DFT results

A Se atom (bonded to 3 W at 2.49 to 2.54 Å; 3.1 Å from the defect's centre; 1.7 Å into the monolayer WSe2 from the interface) at a Se vacancy (charge 0; 1.6 Å into the monolayer WSe2 from the interface) in a stack of amorphous HfO2 on monolayer WSe2 was studied in r2SCAN ΔSCF on HSE06+D3(BJ) geometries (remark: atoms' shifts narrowly missed their lab check; one small model of the interface), where its change in the same atom's Se 3d binding energy on introducing the defect equals -0.02 eV.
Interstitial H next to interstitial H in 2H-WSe2 in P63/mmc (2H polytype, at the measured lattice, charge 0, atom: Se with 3 W at 2.50 to 2.52 Å, 2.2 Å from the defect) was studied in HSE06 ΔSCF on r2SCAN geometries (remark: such values missed their lab check, which had only other elements), where its Se 3d core-electron binding energy shift (ΔCEBE) relative to the pristine lattice equals 0.05 eV.
The complex formed by a substitutional Se dopant and a substitutional Se dopant in silicon (charge +2, atom: Se with 3 Si at 2.39 to 2.40 Å, part of the defect) was studied in PBEsol ΔSCF on r2SCAN geometries (remark: such values missed their lab check, which had only other elements; one k-point can split like atoms by about 0.3 eV; less sure, as charge may have moved towards the hole), where its Se 3d BE shift referenced to the selenium-on-silicon defect with charge 0 equals 0.41 eV.
Se on O's site in wurtzite ZnO in P63mc (charge +2, atom: Se with 1 O at 1.94 Å and 4 Zn at 2.39 to 2.61 Å, part of the defect) was studied in r2SCAN ΔSCF (remark: such values missed their lab check, which had only other elements; less sure, as charge may have moved towards the hole), where its Se 3d BE shift referenced to the selenium-on-oxygen defect with charge 0 equals 2.34 eV and its final-state screening term in ΔE_B(Se 3d) relative to Se_O(q = 0) equals -0.23 eV.